DFT results

Hf2NbFe [Cmcm] / DFT-r2SCAN (remark: the magnetic order is undecided) / maximum local moment m_max 1.13 μ_B / saturation magnetic polarisation Js 0.00 T / magnitude of the spin polarisation of the Fermi-level density of states 0.00 % / magnetic energy difference ΔE = E_other − EFM (lowest-energy other order) -3 meV per magnetic atom
O5 Ru1 Ti2 [No. 14] / r2SCAN+U / maximum local moment m_max 0.53 μ_B / saturation magnetic polarisation Js 0.00 T / magnitude of the spin polarisation of the Fermi-level density of states 0.00 % / magnetic energy difference ΔE = E_other − EFM (lowest-energy other order) -7 meV per magnetic atom
F2 Ru3 S5 [No. 29] / r2SCAN+rVV10 (remark: the magnetic order is undecided) / maximum local moment m_max 1.19 μ_B / saturation magnetic polarisation Js 0.00 T / magnitude of the spin polarisation of the Fermi-level density of states 0.00 % / magnetic energy difference ΔE = E_other − EFM (lowest-energy other order) 0.0 meV per magnetic atom
VO [Cmcm] / DFT-HSE06 / maximum local moment m_max 2.13 μ_B / saturation magnetic polarisation Js 0.00 T / magnetic energy difference ΔE = E_other − EFM (lowest-energy other order) -459 meV per magnetic atom
Ag1 Cr1 Cu1 Fe1 O4 [No. 10] / r2SCAN+U (remark: the magnetic order is undecided) / maximum local moment m_max 3.94 μ_B / saturation magnetic polarisation Js 0.25 T / magnetic energy difference ΔE = E_other − EFM (lowest-energy other order) -20 meV per magnetic atom
Ca1 Ni1 O4 Sc1 [No. 13] / r2SCAN+U / maximum local moment m_max 1.02 μ_B / saturation magnetic polarisation Js 0.00 T / magnetic energy difference ΔE = E_other − EFM (lowest-energy other order) -5 meV per magnetic atom
Fe1 Ni1 O6 Y2 [No. 14] / r2SCAN+U / maximum local moment m_max 3.72 μ_B / saturation magnetic polarisation Js 0.64 T / magnitude of the spin polarisation of the Fermi-level density of states 100 % / magnetic energy difference ΔE = E_other − EFM (lowest-energy other order) 4 meV per magnetic atom
Cu1 O3 Si1 [No. 14] / r2SCAN+U / maximum local moment m_max 0.75 μ_B / saturation magnetic polarisation Js 0.00 T / magnetic energy difference ΔE = E_other − EFM (lowest-energy other order) -1 meV per magnetic atom
Al1 Ba1 Ni2 [No. 67] / DFT-r2SCAN (remark: the magnetic order is undecided) / maximum local moment m_max 0.05 μ_B / saturation magnetic polarisation Js 0.00 T / magnitude of the spin polarisation of the Fermi-level density of states 0.00 %
Cr1 O3 Y1 [No. 161] / r2SCAN+U / maximum local moment m_max 2.37 μ_B / saturation magnetic polarisation Js 0.00 T / magnetic energy difference ΔE = E_other − EFM (lowest-energy other order) -31 meV per magnetic atom [experiment: Cr1 O3 Y1 (Pnma): ordered moment 2.96 μB (for Cr, 4.2 K)]
Ga1 Mn3 Ru1 Sb5 [No. 156] / r2SCAN+rVV10 / maximum local moment m_max 3.96 μ_B / saturation magnetic polarisation Js 0.00 T / magnitude of the spin polarisation of the Fermi-level density of states 0.00 % / magnetic energy difference ΔE = E_other − EFM (lowest-energy other order) -50 meV per magnetic atom
Ge4 La5 Y1 [No. 123] / DFT-r2SCAN (remark: the magnetic order is undecided) / maximum local moment m_max 0.26 μ_B / saturation magnetic polarisation Js 0.00 T / magnitude of the spin polarisation of the Fermi-level density of states 0.00 % / magnetic energy difference ΔE = E_other − EFM (lowest-energy other order) -3 meV per magnetic atom